{"formula": "intermetallic ScGaAl", "sg": "Pnma", "xc": "DFT-r2SCAN", "elastic constant (C11) [GPa]": 161, "elastic constant (C12) [GPa]": 68.0, "elastic constant (C13) [GPa]": 38.9, "elastic constant (C22) [GPa]": 147, "elastic constant (C23) [GPa]": 70.1, "elastic constant (C33) [GPa]": 164}
{"formula": "Y3Sb2Se", "sg": "P-3m1", "xc": "r2SCAN+rVV10", "mean Bader basin volume (Y) [Å³]": 16.6, "mean Bader basin volume (Sb) [Å³]": 40.8, "mean Bader basin volume (Se) [Å³]": 33.9}
{"formula": "CaCoBN", "sg": "P4/nmm", "xc": "DFT-r2SCAN", "states at the Fermi level [per eV per atom]": 0.32}
{"formula": "Ca2ZnAl", "sg": "Amm2", "xc": "DFT-r2SCAN", "shear modulus [GPa]": 21.6, "Young's modulus [GPa]": 53.6, "Poisson ratio": 0.24, "density [g/cm³]": 2.68, "hydrostatic bulk modulus [GPa]": 31.8, "universal anisotropy index": 1.9}
{"formula": "barium calcium copper fluoride (BaCaCuF7)", "sg": "P21/c", "xc": "DFT-HSE06", "theoretical band gap [eV]": 3.6}
{"formula": "strontium copper indium sulfide (SrCuInS3)", "sg": "P21/m", "xc": "DFT-r2SCAN", "distance to the next valence band [eV]": 0.32}
{"formula": "tantalum iridium nitride (Ta3IrN)", "sg": "Cmcm", "xc": "DFT-r2SCAN", "absorption of a small sphere in water (400 to 700 nm) [μm²/μm³]": 12, "absorption of a small sphere in water (700 to 1350 nm) [μm²/μm³]": 4.3}
{"formula": "Ti2PtCu", "sg": "P4/mmm", "xc": "DFT-r2SCAN", "nearest neighbours (Ti–Cu) [Å]": 2.74, "nearest neighbours (Ti–Pt) [Å]": 2.74}
{"formula": "BaLaAg5Al5", "sg": "Pmmm", "xc": "DFT-r2SCAN", "nearest neighbours (Al–Al) [Å]": 2.73, "nearest neighbours (Ag–Al) [Å]": 2.74, "nearest neighbours (Ba–Ag) [Å]": 3.20, "nearest neighbours (La–Ag) [Å]": 3.26}
{"formula": "magnesium manganese gold oxide (MgMnAu2O6)", "sg": "C2/c", "xc": "r2SCAN+U", "mean electron mass [electron masses]": 3.50}
{"formula": "intermetallic Ca3Au3Al", "sg": "C2/m", "xc": "DFT-r2SCAN", "states at Fermi level with spin-orbit coupling [per eV per atom]": 0.55}
{"formula": "zirconium tin sulfide (ZrSnS2)", "sg": "P63/mmc", "xc": "DFT-r2SCAN", "colour CIELAB (L*)": 66, "colour CIELAB (a*)": 9, "colour CIELAB (b*)": 0.00, "colour CIELAB (C*)": 9}
{"formula": "lithium silver thorium telluride (LiAgThTe3)", "sg": "Cmcm", "xc": "r2SCAN+rVV10", "mean Bader basin volume (Li) [Å³]": 5.0, "mean Bader basin volume (Ag) [Å³]": 22.1, "mean Bader basin volume (Th) [Å³]": 23.4, "mean Bader basin volume (Te) [Å³]": 43.3}
{"formula": "intermetallic Ba2Ag3In5", "sg": "P-4m2", "xc": "DFT-r2SCAN", "resistivity times mean free path along worst axis [×10⁻¹⁶ Ω m²]": 50.9}
{"formula": "Na5NiO2S", "sg": "P4/mmm", "xc": "r2SCAN+SOC", "orbital moments (spins along b, Ni) [μB]": 0.046, "orbital moments (spins along a, Ni) [μB]": 0.058}
{"formula": "intermetallic Zr3Zn4Ga2", "sg": "C2/m", "xc": "DFT-r2SCAN", "plasma frequency [eV]": 3.65, "rms Fermi velocity [×10⁵ m/s]": 4.76, "resistivity times mean free path [×10⁻¹⁶ Ω m²]": 18.2, "lowest plasma frequency [eV]": 2.95, "highest plasma frequency [eV]": 4.63, "resistivity times mean free path along best axis [×10⁻¹⁶ Ω m²]": 12.7}